Computed values

| Compound | System | Method | Remark | Result |
|---|---|---|---|---|
| β-Si3N4(0001) with OH and NH coverages of 6.0 and 6.0 nm⁻² | etch step (*N)2(*NH)SiF + HF(g) + H2O(g) → (*N)2SiF2···*NH2 + H2O(g) (HF adding across the Si-N back bond (to *NH), with H2O as the proton's relay), 1.50 nm² surface cell | r2SCAN+rVV10 | not checked against measurements; the surface is metastable, as it has a lower form | pre-reaction coadsorption energy of the two molecules (negative values indicate binding) -1.20 eV; overall reaction energy (isolated reactants to isolated products) 0.20 eV; E(adsorbed products) − E(separated reactants) -0.35 eV; desorption energy of the gas-phase product 0.55 eV |
| H-terminated Si(100)-(2×1) (one H per dimer atom) | etch step (*Si)2(*SiH)SnF + HF(g) + H2O(g) → (*Si)2SnF2 + *SiH2 + H2O(g) (HF breaking the Sn-Si dimer bond, with H2O as the proton's relay; Sn in place of the reacting Si atom), 1.18 nm² surface cell | HSE06-D3(BJ)//r2SCAN+rVV10 | not checked against measurements | pre-reaction coadsorption energy of the two molecules (negative values indicate binding) -0.98 eV; overall reaction energy (isolated reactants to isolated products) -0.36 eV; E(adsorbed products) − E(separated reactants) -0.72 eV; desorption energy of the gas-phase product 0.36 eV |
| α-cristobalite SiO2(101) surface with a single-silanol density of 4.9 nm⁻² | reaction O-Hf(NEt2)3* + H2O + H2O → O-Hf(NEt2)2(OH)* + HNEt2 + H2O (co-reactant's ligand exchange; following O-H* + Hf(NEt2)4 → O-Hf(NEt2)3* + HNEt2; the grafted Hf is bonded to one O and one OH of the surface), 1.63 nm² surface cell | rev-vdW-DF2//r2SCAN+rVV10 | not checked against measurements | joint adsorption energy of the two molecules in the pre-reaction state, bound if negative -1.10 eV; ΔE_rxn from the separated reactants to the separated products, at the most favourable site found -0.57 eV |
| H-terminated Ge(100)-(2×1) (one H per dimer atom) | etch step (*Ge)2(*GeH)GeH + HF(g) + HF(g) → (*Ge)2(*GeH)GeF + HF(g) + H2(g) (HF replacing H, with a second HF as the proton's relay), 1.28 nm² surface cell | HSE06-D3(BJ)//r2SCAN+rVV10 with a CCSD(T) cluster correction | not checked against measurements | pre-reaction coadsorption energy of the two molecules (negative values indicate binding) -0.40 eV; overall reaction energy (isolated reactants to isolated products) -0.22 eV; E(adsorbed products) − E(separated reactants) -0.74 eV; energy required to desorb both gaseous products 0.53 eV |
| 4H-SiC(0001), with one OH on each top Si atom | etch step (*C)3Si(OH) + HF(g) + HF(g) → (*C)3SiF + HF(g) + H2O(g) (HF replacing OH, with a second HF as the proton's relay), 0.98 nm² surface cell | r2SCAN+rVV10 | not checked against measurements; on the hexagonally stacked one of this polytype's two terraces | ΔEco-ads of the two molecules prior to reaction (negative means binding) -1.10 eV; overall reaction energy, separated reactants to separated products -0.18 eV; reaction energy to the adsorbed products, referenced to the separated reactants, excluding desorption -1.28 eV; E_des of both gaseous products 1.10 eV |
| fluorinated monoclinic HfO2(001), with 7.6 bridging F per nm² | etch step *HfF2 + *O + HF(g) + HF(g) → *HfF2-F + *O-H + HF(g) (HF splitting its H-F bond over HfF2 and O, with a second HF as the proton's relay), 1.06 nm² cell | ωB97M-V//r2SCAN+rVV10 | not checked against measurements; the surface is metastable, as it has a lower form | ΔEco-ads of the two molecules prior to reaction (negative means binding) -1.46 eV; overall reaction energy, separated reactants to separated products -1.66 eV; reaction energy to the adsorbed products, referenced to the separated reactants, excluding desorption -2.22 eV; desorption energy (E_des) of the gas-phase product 0.56 eV |
| amorphous Al2O3 with 7.2 OH per nm² | etch step *Al + *OH + HCl(g) + H2O(g) → *Al-Cl + H2O(g) + H2O(g) (HCl turning OH into H2O, with H2O as the proton's relay), 1.11 nm² cell | ωB97M-V//r2SCAN+rVV10 | not checked against measurements; one patch of a glass that a learned potential made; the surface is metastable, as it has a lower form | ΔEco-ads of the two molecules prior to reaction (negative means binding) -1.27 eV |